Simulation summary

- triclinic Hf1 Li4 Na4 O8 Sn1 (No. 2): PBEsol (remark: doubtful) harmonic mean of the directional hole effective masses 1.440 m_0
- monoclinic O2 Zn1 Zr4 (No. 11), neutral antisite Zr on the Zn sublattice, supercell of 28 atoms: r²SCAN+SOC DOS within ~0.4 eV of E_F 0.486 states/eV per atom
- Au1 Pd1 Sb2 Sn6, (100) slab, ≈12-Å-thick layer with the outermost Sn substituted by Bi, indices in the ordered crystal's lattice basis: PBEsol DOS within ~0.2 eV of E_F 0.507 states/eV per atom
- rhombohedral Al2 C3 Ta2 Ti3 (No. 160), Zn on the Al site (next to 6 Al, 3 Ta and 3 Ti), sublattice concentration 1/8: r²SCAN energy of substitution 0.66 eV
- trigonal Hf2 S10 Sn3 (No. 164), neutral Hf vacancy, supercell of 45 atoms: r²SCAN+D3(BJ) mean radial shift ⟨Δr⟩ of the defect's first neighbours (negative if inward) -0.227 angstrom, largest host-atom relaxation distance 0.915 angstrom
- trigonal C1 Si5 (No. 164), B on the C site, sublattice concentration 1/6: HSE06 DOS within ~0.4 eV of E_F 0.071 states/eV per atom
- Ta2WMn (Fm-3m): HSE06 bulk elastic modulus 249 GPa
- orthorhombic Cu3 La2 Pt1 (No. 69): PBEsol DOS within ~0.4 eV of E_F 0.616 states/eV per atom
- rhombohedral Cu3 S1 Te3 V1 (No. 160): HSE06 enthalpy of formation -0.45 eV atom⁻¹
- Zn3Al (P4/mmm): r²SCAN calculated energy gap 0.00 eV
- orthorhombic Fe2 Mn1 Ni4 Pt4 (No. 71): SevenNet-0 (machine-learned potential) G_Hill 42.89 GPa, E_VRH 119.0 GPa, highest Γ-point phonon frequency of the simulation cell 231.4 cm^-1, polycrystalline Poisson's ratio ν (Hill average) 0.388, aggregate compressional wave velocity V_P 4.167 km/s, polycrystalline shear wave velocity 1.785 km/s
- tetragonal Ga2 Ir2 La1 (No. 139), Pb on the Ga site, sublattice concentration 1/10: r²SCAN+SOC (remark: doubtful: it includes the strain energy of another functional's geometry) energy of substitution 1.64 eV